{"compound": "a-InGaZnO (In:Ga:Zn = 2:2:1)", "system": "Ga atom (bonded to 4 O; 2.70 Å from the defect) at interstitial H (charge +1; as a hydroxyl; nearest metals In at 2.4 Å, In at 2.6 Å, Ga at 2.7 Å, In at 3.1 Å and In at 3.3 Å)", "method": "HSE06 on r2SCAN geometries", "remark": "such values missed their lab check; a learned potential made the glass; includes a lasting rearrangement of the glass", "quadrupole coupling C_Q of ⁷¹Ga [MHz]": 13.8}
{"compound": "amorphous Ga2O3", "system": "Ga atom (bonded to 4 O at 1.83 to 1.89 Å) (the lower in coupling of 2 such), defect-free, quenched sample 3", "method": "DFT-r2SCAN", "remark": "such values missed their lab check; a learned potential made the glass", "quadrupole coupling C_Q of ⁷¹Ga [MHz]": -15.2, "field-gradient asymmetry η": 0.44}
{"compound": "amorphous InGaZnO4 of low density (5.24 g/cm³)", "system": "Ga atom (neighbours O at 1.80, 1.84, 1.86 and 1.88 Å; nearest metal Zn at 3.15 Å; 2.41 Å from the defect) at interstitial H (charge +1; as a hydroxyl; nearest metals Ga at 2.4 Å, In at 2.6 Å, Zn at 3.2 Å, Zn at 3.4 Å and Ga at 3.8 Å)", "method": "DFT-r2SCAN", "remark": "such values missed their lab check; a learned potential made the glass; the structure isn't a minimum in HSE06", "quadrupole coupling C_Q of ⁷¹Ga [MHz]": 15.3, "field-gradient asymmetry η": 0.62}
{"compound": "a-InGaZnO (In:Ga:Zn = 1:3:2)", "system": "Ga atom (bonded to 4 O at 1.85 to 1.88 Å), defect-free, quenched sample 5", "method": "r2SCAN with semicore states", "remark": "such values missed their lab check; a learned potential made the glass; the sign means little, as η is near 1", "quadrupole coupling C_Q of ⁷¹Ga [MHz]": 12.6}
{"compound": "a-InGaZnO (In:Ga:Zn = 2:1:1)", "system": "Ga atom (bonded to 4 O; 3.84 Å from the defect) at an O vacancy holding two H (charge +2; as one H on metal and a hydroxyl; the missing O was bonded to 1 In, 1 Ga and 1 Zn; nearest metals Ga at 1.8 Å, Zn at 2.1 Å, In at 2.1 Å, Ga at 3.0 Å and Zn at 3.6 Å)", "method": "HSE06 on r2SCAN geometries", "remark": "such values missed their lab check; a learned potential made the glass; includes a lasting rearrangement of the glass; the sign means little, as η is near 1", "quadrupole coupling C_Q of ⁷¹Ga [MHz]": -9.7}
{"compound": "amorphous In-Ga oxide (In:Ga = 3:1)", "system": "Ga atom (bonded to 5 O; 3.88 Å from the defect) at an O vacancy holding two H (charge 0; as two H on metals; the missing O was bonded to 1 In and 2 Ga; nearest metals Ga at 1.9 Å, Ga at 2.0 Å, In at 2.3 Å, In at 3.2 Å and Ga at 3.2 Å)", "method": "DFT-r2SCAN", "remark": "such values missed their lab check; a learned potential made the glass", "quadrupole coupling C_Q of ⁷¹Ga [MHz]": 7.4, "field-gradient asymmetry η": 0.66}
{"compound": "a-InGaZnO (In:Ga:Zn = 4:1:1)", "system": "Ga atom (bonded to 4 O; to 5 O without the defect; 2.25 Å from the defect) at an O vacancy (charge +2; the missing O was bonded to 3 In and 1 Ga; nearest metals In at 2.2 Å, Ga at 2.2 Å, In at 2.4 Å, In at 2.7 Å and Zn at 3.0 Å)", "method": "HSE06 on r2SCAN geometries", "remark": "such values missed their lab check; a learned potential made the glass; includes a lasting rearrangement of the glass", "quadrupole coupling C_Q of ⁷¹Ga [MHz]": 30.0}
{"compound": "amorphous In-Ga oxide (In:Ga = 1:5)", "system": "Ga atom (bonded to 5 O; 3.31 Å from the defect) at interstitial H (charge -1; as a hydroxyl; nearest metals Ga at 2.6 Å, Ga at 2.6 Å, Ga at 2.7 Å, Ga at 2.8 Å and Ga at 2.8 Å)", "method": "HSE06 on r2SCAN geometries", "remark": "such values missed their lab check; a learned potential made the glass; metals trap two of the electrons, and in HSE06 such forms are almost never as stable as charge +1; includes a lasting rearrangement of the glass; the sign means little, as η is near 1", "quadrupole coupling C_Q of ⁷¹Ga [MHz]": 13.4}
{"compound": "a-InGaZnO (In:Ga:Zn = 4:2:3)", "system": "Ga atom (bonded to 4 O; 3.86 Å from the defect) at interstitial H (charge -1; as H on metal; nearest metals Ga at 1.6 Å, Zn at 2.0 Å, In at 2.7 Å, Zn at 3.0 Å and Zn at 3.3 Å)", "method": "DFT-r2SCAN", "remark": "such values missed their lab check; a learned potential made the glass; usually not the lowest form at this charge", "quadrupole coupling C_Q of ⁷¹Ga [MHz]": 9.9, "field-gradient asymmetry η": 0.41}
{"compound": "a-InGaZnO (In:Ga:Zn = 2:3:1)", "system": "Ga atom (neighbours O at 1.87, 1.90, 1.93 and 1.97 Å; H at 1.69 Å; nearest metal Ga at 2.91 Å; 1.69 Å from the defect) at an O vacancy holding one H (charge +1; as H on metal; the missing O was bonded to 1 In and 2 Ga; nearest metals Ga at 2.0 Å, In at 2.0 Å, Ga at 2.4 Å, Ga at 3.5 Å and Zn at 3.5 Å)", "method": "LAK on r2SCAN geometries", "remark": "such values missed their lab check; a learned potential made the glass", "quadrupole coupling C_Q of ⁷¹Ga [MHz]": 15.2, "field-gradient asymmetry η": 0.39}
{"compound": "amorphous gallium zinc oxide with an atomic Ga:Zn ratio of 1:2", "system": "Ga atom (bonded to 4 O; 3.92 Å from the defect) at an O vacancy holding one H (charge -1; as H on metal; the missing O was bonded to 4 Zn; nearest metals Zn at 1.6 Å, Zn at 1.8 Å, Zn at 1.9 Å, Zn at 2.1 Å and Zn at 2.9 Å)", "method": "LAK on r2SCAN geometries", "remark": "such values missed their lab check; a learned potential made the glass; it may ionize in a larger cell; metals trap two of the electrons, and in HSE06 such forms are almost never as stable as charge +1", "quadrupole coupling C_Q of ⁷¹Ga [MHz]": 17.2}
{"compound": "a-InGaZnO (In:Ga:Zn = 3:1:2)", "system": "Ga atom (bonded to 4 O; 3.91 Å from the defect) at an O vacancy holding one H (charge +1; as H on metal; the missing O was bonded to 1 In, 1 Ga and 2 Zn; nearest metals Ga at 1.7 Å, In at 2.2 Å, Zn at 2.9 Å, Zn at 3.0 Å and Zn at 3.0 Å)", "method": "LAK on r2SCAN geometries", "remark": "such values missed their lab check; a learned potential made the glass; includes a lasting rearrangement of the glass", "quadrupole coupling C_Q of ⁷¹Ga [MHz]": 15.9}
{"compound": "a-InGaZnO (In:Ga:Zn = 2:1:2)", "system": "Ga atom (bonded to 4 O; to 5 O without the defect; 2.19 Å from the defect) at an O vacancy holding one H (charge +1; as H on metal; the missing O was bonded to 1 In, 1 Ga and 2 Zn; nearest metals Zn at 2.0 Å, Zn at 2.0 Å, Ga at 2.2 Å, In at 2.9 Å and Zn at 3.1 Å)", "method": "DFT-r2SCAN", "remark": "such values missed their lab check; a learned potential made the glass; includes a lasting rearrangement of the glass", "quadrupole coupling C_Q of ⁷¹Ga [MHz]": 47.0, "field-gradient asymmetry η": 0.16}
{"compound": "amorphous In-Ga-Zn oxide (In:Ga:Zn = 1:1:2)", "system": "Ga atom (bonded to 4 O; 3.16 Å from the defect) at an O vacancy (charge +2; the missing O was bonded to 2 Ga and 1 Zn; nearest metals Ga at 2.1 Å, Zn at 2.4 Å, Zn at 3.1 Å, Ga at 3.2 Å and Zn at 3.5 Å)", "method": "LAK on r2SCAN geometries", "remark": "such values missed their lab check; a learned potential made the glass; the sign means little, as η is near 1", "quadrupole coupling C_Q of ⁷¹Ga [MHz]": 19.5}
{"compound": "amorphous In-Ga-Zn oxide (In:Ga:Zn = 1:4:1)", "system": "Ga atom (bonded to 4 O at 1.84 to 1.89 Å) (the higher in coupling of 2 such), defect-free, quenched sample 2", "method": "LAK on r2SCAN geometries", "remark": "such values missed their lab check; a learned potential made the glass", "quadrupole coupling C_Q of ⁷¹Ga [MHz]": -15.1}
{"compound": "a-InGaZnO (In:Ga:Zn = 3:2:1)", "system": "Ga atom (bonded to 4 O; 3.47 Å from the defect) at interstitial H (charge -1; as a hydroxyl; nearest metals Zn at 2.3 Å, Ga at 2.5 Å, In at 2.7 Å, In at 2.7 Å and In at 2.7 Å)", "method": "DFT-r2SCAN", "remark": "such values missed their lab check; a learned potential made the glass; it may ionize in a larger cell; metals trap two of the electrons, and in HSE06 such forms are almost never as stable as charge +1; includes a lasting rearrangement of the glass", "quadrupole coupling C_Q of ⁷¹Ga [MHz]": -15.3, "field-gradient asymmetry η": 0.75}